Simulation summary

[PBEsol] Pt2Ni3Cu5 (space group P-6m2), Au substituting for Ni (site 2 of 2), 11.1% Au (remark: doubtful): near-EF spin polarization = -8.61 %, net magnetic moment of the simulation cell (spin only) = 0.746 μ_B, maximum atom-resolved spin moment = 0.158 μ_B
[r2SCAN] ZnV2O4 (zinc vanadium oxide) (space group #141), Mn substitutional on vanadium, 1 of 8 replaced: near-EF spin polarization = -6.71 %, net magnetic moment of the simulation cell (spin only) = 2.068 μ_B, maximum atom-resolved spin moment = 3.464 μ_B
[OFR2] VMo2TaS8 (vanadium molybdenum tantalum sulfide) (space group #25), Cr substitutional on Mo (site 2 of 2), 1 of 4 replaced: near-EF spin polarization = -19.18 %, net magnetic moment of the simulation cell (spin only) = 2.211 μ_B, maximum atom-resolved spin moment = 1.650 μ_B
[LDA] Sb2CrS6 (space group #2) (remark: doubtful: the average over energy may be far from the value at the Fermi level itself, and can even change the other way): near-EF spin polarization = -2.38 %
[r²SCAN+rVV10] ZrNb2MoS8 (space group P3m1): near-EF spin polarization = -32.67 %, maximum atom-resolved spin moment = 0.521 μ_B
[PBEsol] RuCeAsO (101) (space group #129), 7.2 Å thick film: near-EF spin polarization = 69.59 %, maximum atom-resolved spin moment = 0.462 μ_B
[r2SCAN] Cu9CoSb2 (space group P-3m1): near-EF spin polarization = -7.99 %, maximum atom-resolved spin moment = 1.984 μ_B
[r2SCAN] Fe3PtNi2 (space group P4/mmm), (110) surface, 3.6 Å film (remark: doubtful): near-EF spin polarization = -68.36 %
[r²SCAN+D3(BJ)] Nb2WReSe8 (niobium tungsten rhenium selenide) (space group #25), Bi substitutional on Re, 1 of 4 replaced: near-EF spin polarization = -31.76 %
[HSE06] Ir3Co (space group I4/mmm), (100) surface, 5.6 Å film: near-EF spin polarization = -4.03 %, maximum atom-resolved spin moment = 2.376 μ_B
[PBEsol] intermetallic Hf2Au3Cu, (110)-cut slab, ~7 Å thick, outermost Au replaced by Hg (remark: doubtful: the run may have ended in a false, metastable or unconverged electronic or spin state): near-EF spin polarization = -6.52 %, maximum atom-resolved spin moment = 0.329 μ_B
[PBEsol] FeTeSe (space group P2/m), Cl substituting for Se, 1 in 8 (remark: doubtful: the smearing may have much effect on the result): near-EF spin polarization = -0.71 %, net magnetic moment of the simulation cell (spin only) = 0.847 μ_B, maximum atom-resolved spin moment = 0.298 μ_B
[HSEsol] L12 SnNi3, vanadium substitutional on Ni, 1 of 24 replaced: near-EF spin polarization = 15.50 %, maximum atom-resolved spin moment = 1.802 μ_B
[PBEsol] intermetallic Mn2Fe3 (100) (space group #12), 5.7 Å thick film: near-EF spin polarization = 23.52 %, maximum atom-resolved spin moment = 2.395 μ_B
[PBEsol] VMo2S4 (vanadium molybdenum sulfide) (space group #2), Ta substitutional on vanadium, 1 of 4 replaced: near-EF spin polarization = -2.68 %, net magnetic moment of the simulation cell (spin only) = 0.729 μ_B, maximum atom-resolved spin moment = 1.476 μ_B
[PBEsol] Cr5MgTeSe7 (space group #160): near-EF spin polarization = 97.49 %, maximum atom-resolved spin moment = 3.530 μ_B, mixing enthalpy with respect to F-43m MgCr5Te8 and F-43m MgCr5Se8 = 12.78 meV atom⁻¹